First-principles data

tetragonal ordered In<sub>0.5</sub>Al<sub>0.5</sub>P (I-42d, no. 122) by r²SCAN -> pressure dependence ∂ν<sub>i</sub>/∂P of the highest-frequency vibration 8.5 cm-1/GPa, Grüneisen parameter γ<sub>i</sub> of the highest-wavenumber mode 1.53, minimum of −∂ln ω<sub>i</sub>/∂ln V over modes with ω<sub>i</sub> ≥ 50 cm-1 -0.9, bulk modulus of elasticity 79 GPa
cuspidine-type Gd<sub>4</sub>Ga<sub>2</sub>O<sub>9</sub>, at T = 300 K by r²SCAN -> phononic part of the thermal conductivity 2.6 W/m·K, phonon thermal conductivity of the isotopically pure crystal 2.6 W/m·K, lattice thermal conductivity at a crystallite size of 100 nm 1.7 W/m·K, lattice thermal diffusivity (D<sub>lat</sub>) 1.1 mm²/s, volumetric heat capacity at constant volume 2.30 MJ/(m³ K), heat-capacity-weighted anharmonic linewidth-to-frequency ratio in percent 3.3
K6InTe4Cl (P63mc) by r2SCAN+rVV10 -> mean vibrational wavenumber of the K sublattice 102 cm^-1, mean vibrational wavenumber of the In sublattice 123 cm^-1, mean vibrational wavenumber of the Te sublattice 79 cm^-1, mean vibrational wavenumber of the Cl sublattice 123 cm^-1
orthorhombic PtSnSe (Pca2<sub>1</sub>, no. 29), CB electrons by r2SCAN + spin-orbit coupling (remark: The undoped crystal's own electrons and holes change the coefficient by 10 μV/K or more up to 10¹⁸ per cm³ at 600 K and up to 10¹⁹ at 900 K, and the second set's often at heavier doping and lower temperature too. Those values hang on the gap, and on giving electrons and holes the same relaxation time. r2SCAN usually makes a gap too narrow. HSE06 gives these bands a gap of 0.67 eV) -> maximum PF/τ at 300 K with a Seebeck coefficient of at least 100 μV/K in magnitude 7.9 ×10¹⁰ W/(m K² s), maximum PF/τ at 600 K with a Seebeck coefficient of at least 100 μV/K in magnitude 28 ×10¹⁰ W/(m K² s)
tetragonal Rb<sub>2</sub>BaPt<sub>2</sub>(CN)<sub>8</sub> (P4/mmm, no. 123) by r²SCAN -> mean vibrational wavenumber of the Rb sublattice 60 cm^-1, mean vibrational wavenumber of the Ba sublattice 88 cm^-1, mean vibrational wavenumber of the Pt sublattice 121 cm^-1, mean vibrational wavenumber of the C sublattice 733 cm^-1, mean vibrational wavenumber of the N sublattice 513 cm^-1
Co2NbGa (Fm-3m) by r²SCAN -> vibrational contribution to the free energy at 50 K 36 meV atom⁻¹, vibrational contribution to the free energy at 100 K 34 meV atom⁻¹, vibrational contribution to the free energy at 200 K 20 meV atom⁻¹, vibrational contribution to the free energy at 298 K -5 meV atom⁻¹, vibrational contribution to the free energy at 600 K -123 meV atom⁻¹, vibrational contribution to the free energy at 1000 K -339 meV atom⁻¹
orthorhombic K<sub>2</sub>CuTaSe<sub>4</sub> (Fddd, no. 70) by r2SCAN+rVV10 and r2SCAN -> strongest IR peak position 282 cm^-1, intensity of the strongest IR band 230 km/mol, total infrared intensity 688 km/mol, highest longitudinal-optic (LO) polar mode frequency 298 cm^-1
orthorhombic ordered SrZr<sub>0.25</sub>Ti<sub>0.75</sub>O<sub>3</sub> (Pmmm, no. 47), p-type transport by r2SCAN + spin-orbit coupling -> largest ratio of power factor to scattering time at 300 K 24 ×10¹⁰ W/(m K² s), largest ratio of power factor to scattering time at 600 K 44 ×10¹⁰ W/(m K² s), largest ratio of power factor to scattering time at 900 K 59 ×10¹⁰ W/(m K² s)